1. trigonal S7SeVW3 in P3m1, +1.2% biaxial strain in the (0001) plane: LDA magnetization M 0.0 μB/atom
2. tetragonal barium manganese arsenide in I4/mmm, spins alternating (001) planes: PBE magnetization M 0.0 μB/atom
3. CdCrSi in C2: SCAN magnetization M 0.5 μB/atom
4. Cr3SiO8 in Pmmm: PBEsol magnetization M 0.5 μB/atom
5. tetragonal Al2La3O9Ti in P4/mmm: r2SCAN magnetization M 0.1 μB/atom
6. Mn2Co2N in Cmmm, +1.5% uniaxial strain along [100]: PBEsol magnetization M 1.4 μB/atom
7. tetragonal ErNiRuSi2 in I-4m2: PBE magnetization M 0.5 μB/atom
8. hexagonal AlCu2Fe2In in P-6m2: PW91 magnetization M 0.8 μB/atom
9. tetragonal AlLa2O6V in P4/mmm: PBEsol magnetization M 0.2 μB/atom
10. monoclinic FeO8V3Zn2 in C2/m: PBE+U magnetization M 0.2 μB/atom
11. NiZrO3 in R3c: mBJ magnetization M 0.0 μB/atom
12. NiZnO2 in R-3m, on the lattice of SnZnO2: rev-vdW-DF2 magnetization M 0.5 μB/atom